r²SCAN gives a neutral Cu vacancy in Ca4CuGa in I422 (24-atom cell) a density of states within about 0.4 eV of the Fermi level of 0.823 states/eV per atom.

PBEsol predicts that Ba2CuGa3Al4 in C222 has a density of states within about 0.4 eV of the Fermi level of 0.364 states/eV per atom.

SCAN+rVV10 gives trigonal Hf3Ti2Se9Te in #156 a density of states within about 0.4 eV of the Fermi level of 0.213 states/eV per atom.

r²SCAN gives neutral N at an interstitial site in hexagonal Hf3B2Bi in #194 (36-site supercell) a density of states within about 0.4 eV of the Fermi level of 0.354 states/eV per atom.

HSE06 predicts that a neutral Ga-on-Pt antisite defect (site 1 of 3) in tetragonal Ca2Pt4Zn3Ga in #115 (30-site supercell) has a density of states within about 0.4 eV of the Fermi level of 0.311 states/eV per atom.

SG4 predicts that substitutional Cd on the Pd site in tetragonal Pt5Pd in #123 (sublattice concentration 1/4) has a density of states within about 0.4 eV of the Fermi level of 1.471 states/eV per atom.

HSE06 gives a neutral Cu vacancy (site 3 of 3) in orthorhombic Ni4Cu3Al in #25 (32-site supercell) a density of states within about 0.4 eV of the Fermi level of 0.477 states/eV per atom.

HSE06 gives a neutral Ge vacancy in tetragonal LaZrGe in #129 (24-site supercell) a density of states within about 0.4 eV of the Fermi level of 0.908 states/eV per atom.

rSCAN gives a neutral W vacancy (next to 2 Ge and 8 Si) in monoclinic W2Mo2GeSi7 in #8 (36-site supercell) a density of states within about 0.4 eV of the Fermi level of 0.124 states/eV per atom.

WC predicts that a neutral Au vacancy (6-fold site) in tetragonal Au5AgGa2 in #140 (32-site supercell) has a density of states within about 0.4 eV of the Fermi level of 0.278 states/eV per atom.

optB88-vdW predicts that substitutional Al on the Sn site (4-fold site) in orthorhombic SnS (tin monosulfide) in #38 (dopant: Al, 4.17%) has a density of states within about 0.4 eV of the Fermi level of 0.123 states/eV per atom.

PBEsol gives trigonal Ba3FeTaNbO9 in #156 a density of states within about 0.4 eV of the Fermi level of 0.187 states/eV per atom, a spin polarisation near the Fermi level of -99.65 %, a shear modulus (Hill average) of 79.90 GPa, a Young's modulus (Hill average) of 204.7 GPa, a highest zone-centre vibration of the computed cell of 764.4 cm⁻¹ and a largest spin moment on one atom of 3.575 μB.

r²SCAN gives a neutral Ir vacancy (site 1 of 2) in rhombohedral LiIr2AgO6 in #146 (40-site supercell) a density of states within about 0.4 eV of the Fermi level of 0.583 states/eV per atom.

r2SCAN+SOC gives monoclinic NbW2AlN4 in #6 a density of states within about 0.4 eV of the Fermi level of 0.330 states/eV per atom.

PBEsol gives In substituting for Pd in CaPdRuGe2 in I-4m2 (1 in 5) a density of states within about 0.4 eV of the Fermi level of 0.495 states/eV per atom.

HSE06 predicts that a neutral vanadium vacancy (site 1 of 2) in rhombohedral V2HfTa2C5 in #160 (40-site supercell) has a density of states within about 0.4 eV of the Fermi level of 0.266 states/eV per atom.